Calculated properties

amorphous HfO₂ surface with an OH density of 6.7 nm⁻², reaction O-H* + MoOCl4 → O-MoOCl3* + HCl, 1.19 nm² surface unit cell by rev-vdW-DF2//r²SCAN+rVV10 (remark: not checked against measurements; one patch of a glass that a learned potential made) => reaction energy (from the separated reactants to the separated products) -1.25 eV
Ru(0001), with a full layer of H in fcc hollows, reaction HfCp(NMe2)3 → Hf(C5H5)(NMe2)2* + NMe2* (HfCp(NMe2)3 = (cyclopentadienyl)tris(dimethylamido)hafnium), 1.01 nm² cell by optB88-vdW//r²SCAN+rVV10 (remark: not checked against measurements) => reaction energy (from the separated reactants to the adsorbed products) -0.20 eV
alpha-cristobalite SiO₂(101) with 4.9 surface Si-H sites/nm², reaction Si-H* + Mo(PhEt)2 → Si-Mo(PhEt)(PhEt·H)* (Mo(PhEt)2 = bis(ethylbenzene)molybdenum), 1.63 nm² surface unit cell by rev-vdW-DF2//r²SCAN+rVV10 (remark: not checked against measurements; the path runs on past a lower product) => reaction energy (from the separated reactants to the adsorbed products) 0.86 eV
hydroxylated w-ZnO(0001) with 5.6 bridging OH nm⁻², reaction O-[C3H9Si]* + MoCl5 → O-MoCl4* + [C3H9Si]Cl at a full inhibitor layer of (dimethylamino)trimethylsilane (bound by SiMe3(NMe2) + H* → SiC3H9* + C2H7N; 2.8 per nm²), 1.44 nm² surface unit cell by optB88-vdW//r²SCAN+rVV10 (remark: not checked against measurements; a surface atom is drawn up, over an unknown barrier; may be too low, as electrons probably enter the slab's coarsely sampled conduction band; other bonds change too; the polar slab has an unscreened field) => reaction energy (from the separated reactants to the adsorbed products) -2.07 eV, reaction energy (from the separated reactants to the separated products) -1.89 eV
clean (111) surface of copper, reaction HfCp2Me2 → Hf(C5H5)2Me* + Me* (HfCp2Me2 = bis(cyclopentadienyl)dimethylhafnium) at a full inhibitor layer of butanethiol (bound by BuSH → C4H9S* + ½ H2; 6.1 per nm²), 1.48 nm² surface unit cell by optB88-vdW//r²SCAN+rVV10 (remark: not checked against measurements; a product has no bond to the surface, and might desorb; a surface atom is drawn up, over an unknown barrier) => reaction energy (from the separated reactants to the adsorbed products) 1.50 eV
pristine C54-TiSi₂(001), reaction Ru(EtCp)(dmpd) → C14H19Ru* + H* (by C-H scission; Ru(EtCp)(dmpd) = (2,4-dimethylpentadienyl)(ethylcyclopentadienyl)ruthenium), 1.57 nm² surface unit cell by r²SCAN+rVV10 (remark: not checked against measurements; other bonds change too; the slab has a lower form) => reaction energy (from the separated reactants to the adsorbed products, with the surface annealed) -3.57 eV
bare cubic TaN(100), distorted, reaction Si(nPr)(OMe)3 → C6H15O3Si* + H* (by C-H scission, with the H going to the surface's N; Si(nPr)(OMe)3 = trimethoxy(propyl)silane), 1.54 nm² cell by rev-vdW-DF2//r²SCAN+rVV10 (remark: not checked against measurements; a structure isn't fully relaxed; its electronic state is in doubt; the ideal slab's distortion is peculiar to this cell) => reaction energy (from the separated reactants to the adsorbed products) -2.20 eV
clean (110) surface of tungsten, reaction [C6H6N]* + ZrCl4 → Cl* + [C6H6N]ZrCl3* at a full inhibitor layer of aniline (bound by aniline → C6H6N* + ½ H2; 2.7 per nm²), 1.48 nm² surface unit cell by optB88-vdW//r²SCAN+rVV10 (remark: not checked against measurements) => reaction energy (from the separated reactants to the adsorbed products) -1.11 eV
a-Si₂N₂O (NH₂: 1.7 nm⁻², OH: 3.4 nm⁻², NH: 3.4 nm⁻²), reaction O-H* + Hf(MeCp)2Me(OMe) → O-Hf(MeCp)2(OMe)* + CH4 (Hf(MeCp)2Me(OMe) = methoxo(methyl)bis(methylcyclopentadienyl)hafnium), 1.18 nm² surface unit cell by ωB97M-V//r²SCAN+rVV10 (remark: not checked against measurements; its edge-sharing tetrahedra may be unusually reactive; one patch of a glass that a learned potential made; the slab has a lower form) => reaction energy (from the separated reactants to the adsorbed products) -2.54 eV, reaction energy (from the separated reactants to the separated products) -2.32 eV, reaction energy (from the separated reactants to the separated products, with the surface annealed) -2.51 eV, desorption energy of the gaseous product 0.22 eV
amorphous WO₃ with an OH density of 4.1 nm⁻², as a model of native W oxide, reaction O-H* + Ru(EtCp)2 → O-Ru(EtCp)* + EtCpH (Ru(EtCp)2 = bis(ethylcyclopentadienyl)ruthenium) at a full inhibitor layer of 3-hexyne (bound by hexyne + H* → C6H11*; 2.7 per nm²), less one molecule per cell,, 1.46 nm² surface unit cell by HSE06-D3(BJ)//r²SCAN+rVV10 (remark: not checked against measurements; one patch of a glass that a learned potential made) => reaction energy (from the separated reactants to the adsorbed products) 1.13 eV
amorphous MoO3 with 4.1 OH per nm² (a model of molybdenum's native oxide), carrying the product of O-H* + Mo(NtBu)2(NMe2)2 → O-Mo(NtBu)2(NMe2)* + HNMe2, reaction Mo(NtBu)2(NMe2)* + H2 → MoH(NtBu)(NHtBu)(NMe2)*, 1.46 nm² surface unit cell by optB88-vdW//r²SCAN+rVV10 (remark: not checked against measurements; one patch of a glass that a learned potential made) => reaction energy (from the separated reactants to the adsorbed products) -0.35 eV
clean (110) surface of molybdenum, reaction [O]* + Mo(cht)(CO)3 → [O]Mo(cht)(CO)2* + CO (Mo(cht)(CO)3 = tricarbonyl(cycloheptatriene)molybdenum) at a full inhibitor layer of acetic acid (bound by AcOH → C2H3O* + O* + ½ H2; 3.9 per nm²), 1.54 nm² surface unit cell by r²SCAN+rVV10 (remark: not checked against measurements) => reaction energy (from the separated reactants to the separated products) 0.95 eV